Calculated properties

1. anatase (titanium dioxide), substitutional Cr impurity at the Ti site (Cr_Ti), charge 0, spin 1, about C2v symmetry, nucleus: O with 2 Ti at 1.90 to 1.96 Å and 1 Cr at 1.95 Å, 1.95 Å from the atom with the most spin, mean of 2 alike: DFT-HSE06 net p spin on the atom (in its PAW sphere) 0.009 electrons
2. Ni₂Al₃ in #164, freestanding 0.4 nm thick membrane with (112̄0) surface orientation, made, number of atomic layers N = 2: DFT-r2SCAN relaxed interlayer spacing (layers 1 and 2 from the top) 1.916 Å